Computed values

DFT-r2SCAN gives Ti2SnO6 (space group Pbcn) a bulk modulus of 220 GPa.
r²SCAN+U gives Na2CuTiO4 (space group C2/c) a bulk modulus of 116 GPa.
DFT-r2SCAN gives ThNi2Si2 (space group I4/mmm) a bulk modulus of 160 GPa.
DFT-r2SCAN gives HfTaP2 (space group Imm2) a bulk modulus of 177 GPa.
DFT-r2SCAN predicts that RbKBi2O6 (space group Fm-3m) has a bulk modulus of 103 GPa.
r²SCAN+rVV10 predicts that CaPb4Se5 (space group P4/nmm) has a bulk modulus of 54 GPa.
DFT-r2SCAN predicts that Ca3AgHClF3 (space group Imm2) has a bulk modulus of 29 GPa.
DFT-r2SCAN gives BaRu2O8 (space group Fddd) a bulk modulus of 41 GPa.
DFT-r2SCAN predicts that Al20Si4P15 (space group Pmma) has a bulk modulus of 85 GPa.
r²SCAN+U gives Nb4VO5 (space group P4mm) a bulk modulus of 227 GPa.
r²SCAN+U gives Na2MnGeF6 (space group R3) a bulk modulus of 51 GPa.
r²SCAN+U gives RhIr2V3O12 (space group Imm2) a bulk modulus of 110 GPa.
DFT-r2SCAN gives Sr2CaHgB4O10 (space group P-1) a bulk modulus of 77 GPa.
DFT-r2SCAN gives ZrVSn (space group I4/mmm) a bulk modulus of 109 GPa.
DFT-r2SCAN gives LaHfZr4GeNbO16 (space group P2_1) a bulk modulus of 180 GPa.
r²SCAN+rVV10 gives Zn2SnGeP4 (space group I-4) a bulk modulus of 81 GPa.